First-principles data

## Al4NPSb2 (space group Pm, monoclinic)
MACE-MPA-0 (machine-learned potential) results
remark: without LO-TO splitting
maximum zone-center phonon frequency (no LO-TO splitting): 582 cm⁻¹

## Al2In2NP3 (space group Pmm2, orthorhombic), +3% uniaxial deformation along [010], cell otherwise fixed
r2SCAN results
remark: without LO-TO splitting
maximum zone-center phonon frequency (no LO-TO splitting): 617 cm⁻¹